First-principles data

We ran rSCAN on MnCoB<sub>2</sub> (Amm2, No. 38) and found that its DOS within ~0.2 eV of E<sub>F</sub> is 0.537 states/eV per atom, its mean Fermi velocity ⟨v<sub>F</sub>⟩ is 2.639 10⁵ m/s, its spin polarisation of the electronic states near the Fermi level is -30.43 % and its largest local spin magnetic moment μ<sub>spin</sub> is 2.306 μ_B.
When CaPbNb<sub>2</sub>O<sub>6</sub> (P4/mmm, No. 123) is calculated with GGA-PBEsol, the DOS within ~0.2 eV of E<sub>F</sub> is 0.344 states/eV per atom.
We ran GGA-PBE on Bi2TiAlO6 (bismuth titanium aluminum oxide) (P4/mmm, No. 123) (at a pressure of 6 GPa) and found that its DOS within ~0.2 eV of E<sub>F</sub> is 0.287 states/eV per atom.
When WMoRh<sub>6</sub> (P-6m2, No. 187) is calculated with GGA-PBE, the DOS within ~0.2 eV of E<sub>F</sub> is 0.819 states/eV per atom.
We ran revPBE on TaNb<sub>3</sub>As<sub>2</sub>P<sub>2</sub> (Cm, No. 8) (under biaxial strain of +1% in the (001) plane) (remark: doubtful) and found that its DOS within ~0.2 eV of E<sub>F</sub> is 0.169 states/eV per atom.
We ran GGA-PBE on Si4GeC3 (P-43m) (-2% biaxial strain in the (001) plane) and found that its DOS within ~0.2 eV of E<sub>F</sub> is 0.117 states/eV per atom, its E(ε) − E(0) is 9.515 meV/atom and its average in-plane normal stress (+ tensile, − compressive) is -6.148 GPa.
When a 2D slab of NbMoTe<sub>4</sub> is calculated with GGA-PBEsol, the DOS within ~0.2 eV of E<sub>F</sub> is 0.744 states/eV per atom and the average in-plane Young's modulus of the sheet is 41.82 N/m.
When MgSc<sub>7</sub> (P-6m2, No. 187) is calculated with DFT-LDA, the DOS within ~0.2 eV of E<sub>F</sub> is 1.893 states/eV per atom.